compound & case & theory & remark & result \\
\hline
bare (110) face of tungsten & reaction MoO2Cl2 → MoO2Cl* + Cl* at a full inhibitor layer of aniline (bound by aniline → C6H6N* + ½ H2; 2.7 per nm²), less one molecule per cell,, A = 1.48 nm², P = 10 Pa & transition-state theory on optB88-vdW//r²SCAN+rVV10 & not checked against measurements; with estimated vibrations & log10(k/s⁻¹) from the adsorbed state at 400 °C 9.7 \\
Ru(0001), with a quarter layer of O in hcp hollows (2×2) & reaction [C6H6N]H* + Ru(EtCp)2 → [C6H6N]Ru(EtCp)* + EtCpH (Ru(EtCp)2 = bis(ethylcyclopentadienyl)ruthenium) at a full inhibitor layer of aniline (bound by aniline → C6H6N* + ½ H2; 4.0 per nm²), less one molecule per cell,, 1.76 nm² cell, gas at 10 Pa & transition-state theory on optB88-vdW//r²SCAN+rVV10 & not checked against measurements; with estimated vibrations & log10(k/s⁻¹) from the adsorbed state at 250 °C -6.6 \\
silicon (100) surface, 2×1 dimer reconstruction, with one hydrogen atom on each dimer atom & reaction NiCp2 → NiC10H10* (in which the surface's Si-Si bond parts; NiCp2 = bis(cyclopentadienyl)nickel), A = 1.18 nm², P = 10 Pa & transition-state theory on HSE06-D3(BJ)//r²SCAN+rVV10 & r2SCAN+rVV10 missed its lab check on sticking probabilities; a spin crossing wasn't calculated; its electronic state is in doubt; with estimated vibrations & log10(k/s⁻¹) from the adsorbed state at 250 °C -8.3 \\
amorphous HfO$_{2}$ surface bearing 6.7 OH groups per nm² & reaction O-H* + HfCpCl3 → O-HfCl3* + CpH (HfCpCl3 = trichloro(cyclopentadienyl)hafnium) at a full inhibitor layer of acetylacetone (enol) (bound by Hacac + OH* → C5H7O2* + H2O; 3.3 per nm²), A = 1.19 nm², P = 10 Pa & transition-state theory on HSE06-D3(BJ)//r²SCAN+rVV10 & not checked against measurements; a surface atom is drawn up, over an unknown barrier; an unconfirmed saddle; one patch of a glass that a learned potential made; with estimated vibrations & log10(k/s⁻¹) from the adsorbed state at 250 °C -10.4 \\
bare TiN(100) & reaction SiH3(NSi2H6) → SiH3* + NSi2H6* at a full inhibitor layer of butanethiol (bound by BuSH → C4H9S* + ½ H2; 5.6 per nm²), 1.78 nm² cell, gas at 10 Pa & transition-state theory on rev-vdW-DF2//r²SCAN+rVV10 & not checked against measurements; from a constrained structure, not a true saddle; the inhibitors move aside, over an unknown barrier; the reference layer relaxed to a lower form; with estimated vibrations & log10(k/s⁻¹) from the adsorbed state at 250 °C -37.6 \\
amorphous SiO$_{2}$ surface bearing 4.1 OH groups per nm² & reaction O-H* + Ru(tmm)(CO)3 → O-Ru(CO)3(tmm·H)* (Ru(tmm)(CO)3 = tricarbonyl(trimethylenemethane)ruthenium) at a full inhibitor layer of octylphosphonic acid (bound by OctPO3H2 + OH* → PC8H18O3* + H2O; 4.1 per nm²), less one molecule per cell,, A = 1.45 nm², P = 10 Pa & transition-state theory on rev-vdW-DF2//r²SCAN+rVV10 & not checked against measurements; an unconfirmed saddle; one patch of a glass that a learned potential made; the reference layer relaxed to a lower form; the slab has a lower form; with estimated vibrations & log10(k/s⁻¹) from the adsorbed state at 250 °C -7.5 \\
amorphous Al2O3 with 7.2 OH per nm² & reaction [C2H3O2]* + MoO2(acac)2 → acac* + [C2H3O2]MoO2(acac)* (MoO2(acac)2 = bis(acetylacetonato)dioxomolybdenum) at a full inhibitor layer of acetic acid (bound by AcOH + OH* → C2H3O2* + H2O; 5.4 per nm²), 1.11 nm² cell, gas at 10 Pa & transition-state theory on rev-vdW-DF2//r²SCAN+rVV10 & not checked against measurements; a higher saddle may lie on the way; crowded by its periodic images; from a constrained structure, not a true saddle; one patch of a glass that a learned potential made; the reference layer relaxed to a lower form; the slab has a lower form; with estimated vibrations & log10(k/s⁻¹) from the adsorbed state at 250 °C -17.9 \\
bare (111) face of copper & reaction MoO2(acac)2 → MoO2(acac)* + acac* (MoO2(acac)2 = bis(acetylacetonato)dioxomolybdenum), A = 1.48 nm², P = 10 Pa & transition-state theory on rev-vdW-DF2//r²SCAN+rVV10 & this method missed its lab check on sticking probabilities; a higher saddle may lie on the way; crowded by its periodic images; the saddle may be that of another motion; with estimated vibrations & log10(k/s⁻¹) from the adsorbed state at 250 °C -2.2 \\